Calculated properties

Calculations on the etch step *MoBr2 + *Br → MoBr3(g) (the Mo is an adatom, and takes Br from the terrace) on Mo(110) with 3.6 Br per nm² on its terrace (1.12 nm² cell) with RPBE//r²SCAN+rVV10 (remark: not checked against measurements) yield a ΔE_reaction (product adsorbed, most stable form found) of 0.50 eV.